| Compound | Case | Theory | Remark | Result |
|---|---|---|---|---|
| polar orthorhombic (Pca21) HfO2 with Y on 6.25% of the cation sites, Ce on 3.12% of the cation sites and compensating vacancies on 1.56% of the O sites | stress-free, one quasi-random Hf29Y2CeO63 cell, uniform polarization reversal with oxygen crossing the cation planes, through Pbcm | DFT-LDA | the same calculation in r2SCAN+rVV10 missed its lab check; real films switch at far lower fields | intrinsic coercive field from the path's steepest slope (forward) 17.6 MV/cm; intrinsic coercive field from the path's steepest slope (backward) 19.7 MV/cm |
| RhF6* + Si* → RhF5* + SiF* on Rh(111) | - | harmonic transition-state theory on rev-vdW-DF2 | this method missed its lab check on barriers | log10 of the forward rate constant in s⁻¹ (200 °C, per site at unit coverages) 13.0; log10 of the forward rate constant in s⁻¹ (300 °C, per site at unit coverages) 12.9; log10 of the forward rate constant in s⁻¹ (400 °C, per site at unit coverages) 12.8; log10 of the backward rate constant in s⁻¹ (300 °C, per site at unit coverages) -12.9 |
| non-crystalline In-Zn oxide of metal composition In:Zn = 1:3 | In atom (with a share of the trapped electrons; neighbours O at 2.11, 2.18, 2.21 and 2.28 Å; nearest metal In at 3.02 Å; 1.96 Å from the defect) at an O vacancy (charge 0; the missing O was bonded to 3 In and 1 Zn; nearest metals In at 2.0 Å, In at 2.0 Å, In at 2.7 Å, Zn at 2.7 Å and Zn at 2.9 Å) | r2SCAN ΔSCF | not checked against measurements; a learned potential made the glass; it may ionize in a larger cell | core-level In 3d binding-energy shift (relative to its element's mean in the defect-free film) -0.32 eV |
| In-doped rutile TiO2 with 2 In replacing Ti and 2 interstitial Li per 8 formula units | lowest arrangement found, stress-free, space group C2, the ideal rutile cell's axes a ≤ b | PBEsol on r2SCAN+rVV10 geometries | not checked against measurements | mean Born effective charge of O along a -2.54 e; mean Born effective charge of O along b -2.64 e; mean Born effective charge of O along c -3.03 e; mean Born effective charge of Li along a 1.11 e; mean Born effective charge of Li along b 1.12 e; mean Born effective charge of Li along c 0.87 e |
| layer of adsorbed CH3C(NCH3)2 on the Al/Rh-terminated RhAl(110) slab | 1.01 nm² cell, Me-amd: N,N'-dimethylacetamidinate | rev-vdW-DF2 | not checked against measurements; a forced packing, past saturation | mean formation energy per adsorbate (4.9 per nm², against CH4(g), NH3(g) and H2(g)) 4.46 eV |
| aqueous conversion of [Ni(NH3)(OH)(H2O)4]⁺ (octahedral, triplet) to [Ni(NH3)(OH)(H2O)3]⁺ (square pyramidal, triplet) | balanced by liquid water | r2SCAN-D4/SMD//B3LYP-D4 with no outer waters | not checked against measurements | standard Gibbs energy change at 25 °C 9.9 kJ/mol |
| Bi at the Cu/TiN coincidence phase boundary with (111) planes facing each other and Ti-terminated TiN | substituting for Cu 1.1 Å from the interface plane, one solute atom per 0.66 nm², matched at 4:3 surface cells, rotated by 30°, TiN strained by -2.4% and -2.4% | DFT (r2SCAN) | not checked against measurements; an idealized interface, with no sites tried inside the TiN | segregation energy from a substitutional site in bulk Cu (negative if bound) -0.35 eV |
| low-density amorphous structure of InGaZnO4 at 5.53 grams per cubic centimetre | In atom (with a share of the trapped electrons; neighbours O at 2.13, 2.15, 2.19 and 2.35 Å; nearest metal In at 3.10 Å; 1.92 Å from the defect) at an O vacancy (charge 0; the missing O was bonded to 2 In and 2 Zn; nearest metals In at 1.6 Å, In at 1.9 Å, Zn at 2.4 Å, Zn at 3.1 Å and Ga at 3.6 Å) | DFT (r2SCAN) | a learned potential made the glass | gain of s electrons in the atom's sphere (relative to the same atom without the defect) 0.07 |
| amorphous Al2O3 with 7.2 OH per nm² | reaction [C5HF6O2]* + Mo(CO)6 → [C5HF6O2]Mo(CO)5* + CO at a full inhibitor layer of hexafluoroacetylacetone (enol) (bound by Hhfac + OH* → C5HO2F6* + H2O; 2.7 per nm²), less one molecule per cell,, 1.11 nm² cell, gas at 10 Pa | transition-state theory on rev-vdW-DF2//r2SCAN+rVV10 | not checked against measurements; one patch of a glass that a learned potential made; the slab has a lower form; with estimated vibrations | log10 of the net rate per site in s⁻¹, ignoring competing reactions (150 °C) -20.0; log10 of the net rate per site in s⁻¹, ignoring competing reactions (250 °C) -16.3; log10 of the net rate per site in s⁻¹, ignoring competing reactions (350 °C) -13.7 |
| amorphous SiO2 network averaging 1/6 OH group per Si atom (model stoichiometry Si36O75H6) | reaction Si-O + HF → Si-F + H-O of one molecule with one Si-O bond, at one 1.61 Å bond picked as typical, with the attacked Si bonded to 4 O, and the leaving O to 2 Si at an angle of 156° to the bond | r2SCAN+rVV10 | this method missed its lab check on reaction energies; the glass is a bond-switching model; the attacked bond doesn't fully break | free energy of reaction (each gas at 1 bar, 25 °C) 0.49 eV; free energy of reaction (each gas at 1 bar, 400 °C) 1.09 eV; free energy of reaction (each gas at 1 bar, 900 °C) 1.86 eV |
| F_O in amorphous In-Ga-Zn-O (In:Ga:Zn = 1:1:2) | at an O site originally bonded to Zn at 1.98 Å, In at 2.11 Å, Zn at 2.13 Å, In at 2.21 Å | hybrid DFT (HSE06) | a learned potential made the glass; not checked against measurements; one site in one model | transition level below conduction band (+1/-1) -1.06 eV |
| bare, unpassivated (001) surface of the C54 polymorph of TiSi2 | surface Si atom (bonded to 2 Si and 4 Ti, and to O and Mo of the adsorbate; 0.2 Å below the adsorbate-free surface's top heavy atom) beside reacted MoO2Cl2 (split into ClMoO2 (on Si and Ti) and Cl (on Ti)), coverage 0.64 per nm² | PBEsol ΔSCF on r2SCAN+rVV10 geometries | its lab check passed, but had no case like this; the thin slab distorts; the surface is metastable, as it has a lower form; other products may be lower | core-level Si 2p3/2 binding energy (from the Fermi level, calibrated to one measured line) 99.67 eV; core-level Si 2p3/2 binding-energy shift (relative to the substrate's own line) 0.51 eV |